According to PBEsol ΔSCF on r²SCAN+rVV10 geometries, a surface Mo atom (bonded to 2 O, H and 10 Mo; 1.1 Å below the adsorbate-free surface's top heavy atom; one of 2 alike) beside reacted AsH3 (split into AsH (on Mo) and 2 × H (on Mo)) on Mo(110)-(2×1)-O (θ = 1/2, 3-fold hollow sites) (adsorption density 0.89 nm⁻²) (remark: its lab check passed, but had no case like this; other products may be lower) has a BE(Mo 3d5/2) relative to the Fermi edge with single-line experimental calibration of 228.28 eV and an E_B(Mo 3d5/2) − E_B(substrate Mo 3d5/2) of 0.38 eV.